Simulation summary

When a free-standing (001) film of 3 cation layers cut from θ (C2/m) Al2O3 (indexed on a 11.8 × 2.9 × 5.6 Å cell, bare) is calculated with r2SCAN+rVV10 (remark: not checked against measurements), the surface stress along the cell's 2.90 Å edge (positive if tensile) is -0.10 N/m, the surface stress perpendicular to the cell's 2.90 Å edge (positive if tensile) is 2.60 N/m and the magnitude of the shear surface stress along the cell's 2.90 Å edge is 1.31 N/m.